Calculations on MgZn3Se4 (P-43m) with MACE-MPA-0+D3(BJ) (machine-learned potential) yield an enthalpy of formation of -0.82 eV/atom.

Calculations on the titanium telluride Ti2Te (P63/mmc, No. 194) with r2SCAN yield an average volume per atom of 20.2 Å^3/atom.

Experimentally, GeTe2 (phase not stated) has an optical gap of 0.82 eV (film, annealed at 100 °C, partly crystallised, Tauc plot). Calculations on germanium ditelluride (Fdd2, No. 43) with HSE06 yield a calculated band-gap energy of 1.37 eV.

With PBEsol, we obtain for MgIrAgAl (F-43m) (on the lattice of MgIrRhAl) (remark: without LO-TO splitting) a highest-frequency Γ mode without LO–TO splitting of 358 cm⁻¹.